DFT results

Task: estimate the PBEsol (partly with r²SCAN force constants) + T-matrix and Boltzmann transport result for Au on C's site in 3C-SiC in F-43m (charge +3, no free-carrier scattering, 1e20 defects/cm³, 300 K, relaxation-time approximation) (remark: the same calculation in r2SCAN missed its lab check on dopants that give free carriers; the defect's scattering is probably a little low; from a small supercell, whose images affect the defect strongly).
Answer: phonon frequency at 50% cumulative lattice thermal conductivity 5.5 THz and phonon mean free path ℓ at which the normalised accumulated κ is 50% 150 nm